With LAK on r2SCAN geometries, we obtain for a Ga atom (bonded to 4 O at 1.82 to 1.92 Å) in a-InGaZnO₄ model prepared by cooling at 270 K/ps (defect-free, quenched sample 5) (remark: such values missed their lab check; a learned potential made the glass) a ⁷¹Ga C_Q of 16.7 MHz.
With DFT-r2SCAN, we obtain for B on Si's site next to interstitial Li in α-quartz SiO2 (P3221) (charge 0) (remark: such values missed their lab check) an average initial-state Si 2p core-level shift (CLS, binding-energy scale) from pristine bulk for 2 atoms in the shell 3.6 Å from the defect center, higher in value of the shell's 2 environments of 0.29 eV, an initial-state shift in Si 2p core-electron binding energy (ΔCEBE) from its perfect-crystal value, for a single atom 3.9 Å from the defect center of 0.60 eV and an initial-state shift in O 1s core-electron binding energy (ΔCEBE) from its perfect-crystal value, for a single atom 5.0 Å from the defect center of 0.38 eV.